Calculated properties

r2SCAN+rVV10 run on amorphous SiO2 with 4.1 OH per nm², band of the skeletal bend at CH bonded to two C and Hf (mixed with the skeletal bend at Hf bonded to five C, N and two O; bend of CH bonded to two C and Hf; 2 modes per cell) at the reacting site before the step O-H* + (O)2Hf(C5H5)(NMe2)* → (O)3Hf(C5H5)* + HNMe2 (earlier: HfCp(NMe2)3 binds at O-H and loses NMe2 as HNMe2, then the grafted group loses NMe2 as HNMe2 to another O-H), 1.5 nm² cell (remark: such values missed their lab check in r2SCAN+rVV10; one small patch, and a learned potential made the glass) finished: harmonic wavenumber (intensity-weighted mean) = 860 cm-1